{"compound": "monoclinic lithium nickel molybdenum oxide (Li2Ni2Mo3O12)", "space_group": "C2/c, monoclinic", "method": "r2SCAN+U", "shear modulus [GPa]": 37, "Young's modulus [GPa]": 94}
{"compound": "trigonal SnSbTe", "space_group": "P-3m1, trigonal", "method": "DFT-r2SCAN", "shear modulus [GPa]": 15, "Young's modulus [GPa]": 36}
{"compound": "trigonal vanadium carbide (V2C)", "space_group": "P-3m1, trigonal", "method": "DFT-r2SCAN", "shear modulus [GPa]": 102, "Young's modulus [GPa]": 267}
{"compound": "monoclinic zirconium sulfide (ZrS3)", "space_group": "P2_1/m, monoclinic", "method": "r2SCAN+rVV10", "shear modulus [GPa]": 26, "Young's modulus [GPa]": 65}
{"compound": "tetragonal TiFeO3F", "space_group": "P4_1, tetragonal", "method": "r2SCAN+U", "shear modulus [GPa]": 78, "Young's modulus [GPa]": 204}
{"compound": "monoclinic PON", "space_group": "C2, monoclinic", "method": "DFT-r2SCAN", "shear modulus [GPa]": 133, "Young's modulus [GPa]": 323}
{"compound": "tetragonal manganese fluoride (MnF3)", "space_group": "I4_1/a, tetragonal", "method": "r2SCAN+U", "shear modulus [GPa]": 27, "Young's modulus [GPa]": 69}
{"compound": "rhombohedral iron beryllium boride (Fe6Be27B4)", "space_group": "R-3m, rhombohedral", "method": "DFT-r2SCAN", "shear modulus [GPa]": 162, "Young's modulus [GPa]": 363}
{"compound": "orthorhombic yttrium titanium germanide (YTiGe)", "space_group": "Pnma, orthorhombic", "method": "DFT-PBEsol", "shear modulus [GPa]": 53, "Young's modulus [GPa]": 135}
{"compound": "hexagonal lutetium yttrium copper germanide (LuY3Cu4Ge4)", "space_group": "P6_3mc, hexagonal", "method": "r2SCAN+rVV10", "shear modulus [GPa]": 59, "Young's modulus [GPa]": 146}
{"compound": "Heusler AlMnIr2", "space_group": "Fm-3m, cubic", "method": "DFT-r2SCAN", "shear modulus [GPa]": 111, "Young's modulus [GPa]": 287}
{"compound": "monoclinic chromium ruthenium oxide (CrRuO4)", "space_group": "C2/m, monoclinic", "method": "r2SCAN+U", "shear modulus [GPa]": 106, "Young's modulus [GPa]": 276}
{"compound": "tetragonal Mn2Bi2O3Se2", "space_group": "I4/mmm, tetragonal", "method": "DFT-r2SCAN", "shear modulus [GPa]": 38, "Young's modulus [GPa]": 99}
{"compound": "orthorhombic YSc5Fe10Be2 intermetallic", "space_group": "Imm2, orthorhombic", "method": "DFT-r2SCAN", "shear modulus [GPa]": 55, "Young's modulus [GPa]": 141}
{"compound": "monoclinic AlB3C3", "space_group": "C2/m, monoclinic", "method": "DFT-r2SCAN", "shear modulus [GPa]": 90, "Young's modulus [GPa]": 233}
{"compound": "monoclinic lanthanum iron chromium oxide (La2FeCrO6)", "space_group": "P2_1/c, monoclinic", "method": "r2SCAN+U", "shear modulus [GPa]": 91, "Young's modulus [GPa]": 234}
{"compound": "tetragonal MgMnSn intermetallic", "space_group": "P4/nmm, tetragonal", "method": "DFT-r2SCAN", "shear modulus [GPa]": 30, "Young's modulus [GPa]": 76}
{"compound": "rhombohedral copper vanadium oxide (Cu3V2O8)", "space_group": "R-3m, rhombohedral", "method": "r2SCAN+U", "shear modulus [GPa]": 46, "Young's modulus [GPa]": 124}
{"compound": "HfOS", "space_group": "P213", "method": "DFT-r2SCAN", "shear modulus [GPa]": 65, "Young's modulus [GPa]": 170}
{"compound": "orthorhombic yttrium copper oxide (Y2Cu2O5)", "space_group": "Pbam, orthorhombic", "method": "r2SCAN+U", "shear modulus [GPa]": 62, "Young's modulus [GPa]": 163}
{"compound": "rhombohedral Sn8Pd9NiHf7Sc", "space_group": "R3m, rhombohedral", "method": "DFT-r2SCAN", "shear modulus [GPa]": 47, "Young's modulus [GPa]": 126}
{"compound": "tetragonal barium chromium ruthenium hydride (BaCrRuH7)", "space_group": "P4_2/mmc, tetragonal", "method": "DFT-r2SCAN", "shear modulus [GPa]": 17, "Young's modulus [GPa]": 45}
{"compound": "BiMnTeO6", "space_group": "P21/c", "method": "r2SCAN+U", "shear modulus [GPa]": 56, "Young's modulus [GPa]": 144}
{"compound": "tetragonal V2HfCr4Sc2Ba4As2O8", "space_group": "P4/mmm, tetragonal", "method": "DFT-r2SCAN", "shear modulus [GPa]": 64, "Young's modulus [GPa]": 158}
{"compound": "MgMn6O12", "space_group": "Cc", "method": "r2SCAN+U", "shear modulus [GPa]": 80, "Young's modulus [GPa]": 199}
{"compound": "rhombohedral Ni4Cu intermetallic", "space_group": "R-3m, rhombohedral", "method": "DFT-PBEsol", "shear modulus [GPa]": 96, "Young's modulus [GPa]": 251}
{"compound": "WOs9", "space_group": "P63/mmc", "method": "DFT-r2SCAN", "shear modulus [GPa]": 264, "Young's modulus [GPa]": 653}
{"compound": "tetragonal ordered W0.8Mo0.2", "space_group": "I4/m, tetragonal", "method": "DFT-r2SCAN", "shear modulus [GPa]": 153, "Young's modulus [GPa]": 395}
{"compound": "tetragonal Tc3MoTaZr3C4", "space_group": "P4mm, tetragonal", "method": "DFT-r2SCAN", "shear modulus [GPa]": 156, "Young's modulus [GPa]": 390}
{"compound": "orthorhombic NaZnBi intermetallic", "space_group": "Pnma, orthorhombic", "method": "r2SCAN+rVV10", "shear modulus [GPa]": 18, "Young's modulus [GPa]": 46}
{"compound": "tetragonal MnRhGa2 intermetallic", "space_group": "P4/mmm, tetragonal", "method": "DFT-r2SCAN", "shear modulus [GPa]": 59, "Young's modulus [GPa]": 153}
{"compound": "Ba2SnTe3", "space_group": "P-3m1", "method": "DFT-r2SCAN", "shear modulus [GPa]": 19, "Young's modulus [GPa]": 48}